1. NaLaMgTeO6(001) (P21): r²SCAN ionisation energy 6.00 eV
2. Li2Zn2GaAlAs4(102) (I-42m): r²SCAN ionisation energy 4.63 eV
3. Co3ZnN (Pm-3m): r²SCAN mass per unit volume 8.27 g/cc, cohesive energy (E_coh) 4.14 eV/atom, Fermi-level density of states 0.497 per eV per atom
4. CaPbS2(001) (P4/mmm): r2SCAN+rVV10 surface energy σ 0.47 J/m^2
5. AlTe (C2/m): r2SCAN+rVV10 V/N 33.8 A^3/atom
6. MoO3 (P63/m): r2SCAN+U ΔEf -1.85 eV/atom; vs observed: MoO3 (orthorhombic, Pnma): formation enthalpy -745 kJ/mol (298 K)
7. Cu2GaS3 (Cc): r²SCAN calculated energy gap 0.00 eV
8. MnHfW3O12 (R-3): HSE ΔEf -2.41 eV/atom